| formula | case | theory | remark | energy of the transition state relative to the neutral passivated site alone and an electron at the conduction edge of Si0.75Ge0.25 [eV] | energy of the final state relative to the neutral passivated site alone and an electron at the conduction edge of Si0.75Ge0.25 [eV] |
|---|---|---|---|---|---|
| Si dangling bond back-bonded to one Ge, one O and one Si near the interface of HfO2/SiO2 on Si0.75Ge0.25(001) pseudomorphically strained to Si | 0.6 Å into the Si0.75Ge0.25 from interface 1, the upper (001) face of Si0.75Ge0.25 against SiO2, total charge -1, reaction: Si-H → bare Si + H in a nearby bond | HSE06 | one path at one site in one model; the bonds that change differ from those named; this method missed its lab check | 2.63 | 2.09 |